The (110) surface of TiIrSi2 [Pmc21] (8.9 Å film) was studied in r2SCAN meta-GGA, where its work function equals 4.7 eV.
Within r2SCAN meta-GGA, a FeMoSi2(001) slab [P2_1] (14.0 Å thick) (remark: doubtful) is found to have a work function of 3.8 eV.
A (110) slab of nickel monoaluminide (NiAl) (~8 Å thick, outermost Al replaced by Ga) was studied in DFT (PBE), where its work function equals 4.7 eV.
Within DFT (PBEsol), a (111) slab of Rb2SbCl6 (~12 Å thick, outermost Rb replaced by K) is found to have a work function of 5.4 eV.
Within DFT (PBEsol), the (010) surface of W3GeSi5 [Fmm2] (6.8 Å film) is found to have a work function of 4.4 eV.
A freestanding sheet of GeSb2S2Te2 [R3m] (2-layer stack) was studied in DFT (PBEsol) (remark: doubtful), where its work function equals 6.2 eV.
an ordered Ga0.75Al0.25N(010) slab [C2/m] (7.5 Å thick) was studied in DFT (PBE), where its work function equals 4.7 eV. As measured, Ga0.75Al0.25N (alloy, P63mc) has a work function of 3.2 eV (film, (0001) face, Si-doped n-type, Al/Ga-polarity, 20 nm strained on GaN, cleaned surface, UPS).
Within DFT (PBE), a TiNbN2(001) slab [I4_1/amd] (4.3 Å thick) is found to have a work function of 2.5 eV.